Simulation summary

According to GGA-PBEsol, hexagonal close-packed Ag has a minimum optical phonon frequency ω$_{min}$ at the Γ point (imaginary modes negative) of 71.37 cm^-1.

In experiments on unstrained AlN (P63mc), the electronic permittivity is 4.6 and the refractive index is 2.19 (at 589 nm). At the GGA-PBEsol level, 2H-AlN (ε = +3% along [11$\bar{2}$0], all other strain components zero) shows a minimum optical phonon frequency ω$_{min}$ at the Γ point (imaginary modes negative) of 235.8 cm^-1, an orientationally averaged electronic relative permittivity ε$_{r}$,∞ of 4.629 and a long-wavelength index of refraction (isotropic average) of 2.151.

At the GGA-PBEsol level, PbSi$_{5}$N$_{8}$ (R$\bar{3}$m) ((0001) biaxial strain, ε$_{∥}$ = +4.5%, ε$_{⊥}$ = 0) shows a minimum optical phonon frequency ω$_{min}$ at the Γ point (imaginary modes negative) of 114.4 cm^-1.

At the GGA-PBEsol level, TaNbW$_{2}$ (F$\bar{4}$3m) (at 6 gigapascals) shows a minimum optical phonon frequency ω$_{min}$ at the Γ point (imaginary modes negative) of 171.0 cm^-1.